- CHCHCHO on Cu(111): RPBE//rev-vdW-DF2 (remark: the same calculation in rev-vdW-DF2 missed its lab check) formation energy (against CH4(g), H2O(g) and H2(g)) 5.70 eV
- isolated Pd⁰–Os⁰ atom pair, lowest state found, head-on (180° c.m. scattering), c.m. energies: scalar-relativistic r2SCAN (remark: not checked against measurements; lacks spin-orbit coupling, which matters here) distance of closest approach (at 1 eV) 1.848 Å, distance of closest approach (at 3 eV) 1.774 Å, distance of closest approach (at 10 eV) 1.626 Å, distance of closest approach (at 30 eV) 1.427 Å, distance of closest approach (at 100 eV) 1.183 Å
- atomic O adsorbed on Si0.5Ge0.5(100)-(2×1), with one Cl on each dimer atom, areal density of adsorbates: 0.82 nm⁻²: RPBE-D3//r2SCAN+rVV10 (remark: not checked against measurements; one random arrangement of the alloy; a bond of the surface opens) adsorption energy (negative if bound) -6.07 eV, adsorption energy (against half a free O2 molecule) -3.17 eV
- 4H-SiC in P63mc, Cu on Si's site, in its lowest form at each charge: r²SCAN (remark: not checked against measurements) relaxation volume (charge -2, Fermi level at the valence band top) 4.4 Å³, relaxation volume (charge -2, Fermi level at the conduction band bottom) 3.7 Å³, slope of the formation energy with tensile biaxial strain in the (001) plane (charge -2, Fermi level at the valence band top) -18 meV/%, slope of the formation energy with tensile strain under uniaxial stress along [100] (charge -2, Fermi level at the valence band top, minimum over orientations) -47 meV/%, slope of the formation energy with tensile strain under uniaxial stress along [100] (charge -2, Fermi level at the valence band top, maximum over orientations) 13 meV/%